## layered hexagonal (held flat) Al0.83Sc0.17N with In on 4.17% of the cation sites, stress-free, one quasi-random Al38Sc8In2N48 cell
r2SCAN+rVV10 results
volume per cation site: 21.03 Å³
c/a ratio: 1.262